ZrCd₂ (I4/mmm) (-3% biaxial strain parallel to (001)) was studied in PET-OMAD-S (machine-learned potential), where its lowest optical-branch frequency at the BZ center (negative for an imaginary mode) equals 96.20 cm^-1.